Computed values

[DFT (r2SCAN)] B2C5Th4(100) surface (C2/m): surface energy = 1.65 J/m²
[DD-r2SCANH with spin-orbit coupling] AlSbTeZn (Pmn21): calculated band gap = 2.14 eV
[DFT (r2SCAN)] Mn4Al11 (P-1): net magnetic moment = 0.14 μB per atom
[r2SCAN+rVV10, from the Fermi surface] Ta2NbSe2S4 (Cm): mean plasma frequency = 0.43 eV
[Meep, on r2SCAN] Fe2CrAl (Fm-3m): wire-grid extinction ratio at 193 nm = 19.8 dB, wire-grid transmittance at 193 nm = 28 %
[DFT (r2SCAN)] AsMgPSi (Cc): formation energy = -0.47 eV per atom
[DFT (r2SCAN)] CaGe2Ir2 (I4/mmm): net magnetic moment = 0.00 μB per atom
[DFT (r2SCAN)] O9Sc4V2(0001) surface (P-3c1): surface energy = 1.45 J/m²
[DFT (r2SCAN)] In3Se2 (R-3m): formation energy = -0.40 eV per atom
[DFT (r2SCAN)] AlCu2Dy (P63/mmc): density = 7.70 g/cm³, energy above competing phases = 15 meV/atom, states at Fermi level = 0.56 per eV per atom
[linear response in r2SCAN] Ag3Ca3P2Si (P-62m): electron-phonon coupling λ = 0.24
[Boltzmann equation in r2SCAN, with Zr's mass set to 47.9] O8SnZr3 (P2), temperature: 300, mass of: Zr, mass: 47.9: mean lattice thermal conductivity at 300 K by the Boltzmann equation in r2SCAN, with one element's mass changed = 7.92 W/(m K), lattice thermal conductivity in its best direction at 300 K by the Boltzmann equation in r2SCAN, with one element's mass changed = 9.20 W/(m K), lattice thermal conductivity in its worst direction at 300 K by the Boltzmann equation in r2SCAN, with one element's mass changed = 6.07 W/(m K), ratio of the best direction's lattice thermal conductivity to the worst's at 300 K by the Boltzmann equation in r2SCAN, with one element's mass changed = 1.52, mean lattice thermal conductivity with one isotope of each element at 300 K by the Boltzmann equation in r2SCAN, with one element's mass changed = 7.98 W/(m K), mean width of the phonons, as a share of their frequency, at 300 K by the Boltzmann equation in r2SCAN, with one element's mass changed = 1.64 %
[r2SCAN+rVV10] CuIn4 (Im-3m): volume = 23.7 Å³ per atom
[hybrid DFT (HSE06)] MgHg2Cd2Te5 (I-4m2): calculated band gap = 0.99 eV
[r2SCAN+rVV10] Gd2I2Se (R-3m): volume = 31.9 Å³ per atom
[DFT (r2SCAN)] LaIr2Al2 (P4/nmm): net magnetic moment = 0.00 μB per atom